Calculated properties

* tetragonal Rb2CrVF6 [I4/mmm, no. 139]: r2SCAN+U mass per unit volume 4.29 g/cm3
* rhombohedral K3SbS3 [R3c, no. 161]: PBE mass per unit volume 2.52 g/cm3, E_compound − E_competing phases 18 meV atom⁻¹, cohesive energy of the solid 3.05 eV per atom
* rhombohedral PH3 [R3m, no. 160]: r2SCAN+D4 mass per unit volume 0.89 g/cm3, E_compound − E_competing phases 15 meV atom⁻¹; vs experiment: PH3 (phase not stated): density 0.896 g/cm³ (138 K, X-ray density, X-ray diffraction)
* NaMnCl3 [P6322]: r2SCAN+U total magnetic moment per atom 0.00 μB per atom
* KNa2FeF6 [C2/m]: r2SCAN+U volume per atom 16.4 Å3/atom
* tetragonal MnFePt2 [P4/mmm, no. 123]: r2SCAN mass per unit volume 14.55 g/cm3, E_compound − E_competing phases 15 meV atom⁻¹, cohesive energy of the solid 5.35 eV per atom, N(EF) 0.37 per eV per atom
* rhombohedral Ba2NBr [R-3m, no. 166]: DD-RSH-CAM with spin-orbit coupling computed Eg 2.53 eV
* trigonal EuBe3Al2O7 [P3m1, no. 156]: r2SCAN (remark: the magnetic order is undecided) total magnetic moment per atom 0.54 μB per atom